Calculated properties

ZnPbSSe in P6_3mc, (10-10) facet, 10.2 Å film
functional: HSE06@PBE
valence band maximum below the vacuum level: 5.73 eV

MoSSe in P-3m1, sheet, 1 layer
functional: HSE06@PBE
remark: doubtful
valence band maximum below the vacuum level: 5.42 eV

ordered Hf0.5Ti0.5S2 in Pc, (010) facet, 17.9 Å film
functional: DFT (PBE)
valence band maximum below the vacuum level: 5.92 eV

β-Si3N4, (0001) facet, 7.2 Å film
functional: HSE06@PBE
valence band maximum below the vacuum level: 6.62 eV